DFT results

Task: estimate the PBEsol result for O8TiV3 (P2/m) (biaxial ε_∥ = -1.5%, (001) plane).
Answer: lattice constant a 4.485 angstrom, cell length b 2.801 angstrom, c-axis lattice parameter 9.290 angstrom, mass density 4.678 g/cm3, average nearest-neighbor distance ⟨d_NN⟩ 1.896 angstrom and shortest bond length from V to its first coordination sphere 1.879 angstrom

Q: What does PBE give for CGeO8Si2 (P3) (P = 5 GPa)?
A: The lattice constant a is 4.666 angstrom, the c-axis lattice parameter is 8.358 angstrom, the mass density is 2.833 g/cm3, the average nearest-neighbor distance ⟨d_NN⟩ is 1.522 angstrom, the shortest bond length from Si to its first coordination sphere is 1.596 angstrom and the maximum distance from Si to its first-shell neighbors is 1.618 angstrom.

Task: estimate the PBEsol result for Mg2CdZnO4 (P3m1).
Answer: lattice constant a 3.325 angstrom, c-axis lattice parameter 10.78 angstrom, mass density 4.673 g/cm3, average nearest-neighbor distance ⟨d_NN⟩ 1.993 angstrom, shortest bond length from Mg to its first coordination sphere 1.963 angstrom and maximum distance from Mg to its first-shell neighbors 1.999 angstrom

Q: What does PBE give for AgCl6CrCs2 (P-3m1) (+1% axial strain in the [11-20] direction)?
A: The lattice constant a is 7.378 angstrom, the c-axis lattice parameter is 6.640 angstrom, the mass density is 3.364 g/cm3, the average nearest-neighbor distance ⟨d_NN⟩ is 2.677 angstrom, the shortest bond length from Cl to its first coordination sphere is 2.384 angstrom and the maximum distance from Cl to its first-shell neighbors is 2.385 angstrom.

Task: estimate the PBE+D3(BJ) result for TiSnS4 (P3m1) (at 0.5 GPa).
Answer: lattice constant a 3.522 angstrom, c-axis lattice parameter 11.34 angstrom, mass density 4.019 g/cm3, average nearest-neighbor distance ⟨d_NN⟩ 2.493 angstrom, shortest bond length from Ti to its first coordination sphere 2.443 angstrom and maximum distance from Ti to its first-shell neighbors 2.449 angstrom

Task: estimate the PBE result for ordered Ga0.25In0.75As (R3m).
Answer: lattice constant a 4.299 angstrom, c-axis lattice parameter 42.19 angstrom, mass density 5.265 g/cm3 and average nearest-neighbor distance ⟨d_NN⟩ 2.604 angstrom

Task: estimate the r2SCAN result for Ba2TiZrO6 (P4/mmm).
Answer: lattice constant a 5.781 angstrom, c-axis lattice parameter 4.125 angstrom, mass density 6.142 g/cm3, average nearest-neighbor distance ⟨d_NN⟩ 2.185 angstrom, shortest bond length from Ti to its first coordination sphere 1.977 angstrom and maximum distance from Ti to its first-shell neighbors 2.062 angstrom

Q: What does LDA give for MgS (P63mc) (biaxial ε_∥ = -1.2%, (0001) plane)?
A: The lattice constant a is 3.925 angstrom, the c-axis lattice parameter is 12.99 angstrom, the mass density is 2.160 g/cm3, the average nearest-neighbor distance ⟨d_NN⟩ is 2.412 angstrom, the shortest bond length from Mg to its first coordination sphere is 2.410 angstrom and the maximum distance from Mg to its first-shell neighbors is 2.426 angstrom.
Measurements on unstrained MgS (cubic, Fm-3m) find a density of 2.68 g/cm³ (theoretical density).